orthorhombic Nb2VSn (Ama2), (010) slab, d_slab = 3.7 Å by DFT-r2SCAN => work function 4.73 eV